Calculated properties

compound	space group	case	method	remark	Fermi-contact hyperfine coupling a for silicon-29 [MHz]	axial component b of the ²⁹Si hyperfine tensor (A∥ = a + 2b) [MHz]
diamond cubic Si	Fd-3m	In on Si's site next to Sn on Si's site, charge 0, spin 1/2, about C3v symmetry, nucleus: Si with 3 Si at 2.33 to 2.35 Å and 1 In at 2.51 Å, 4.14 Å from the atom with the most spin, mean of 3 alike	PBEsol on HSE06 geometries	the isotropic part lacks core polarization	-0.77	-3.35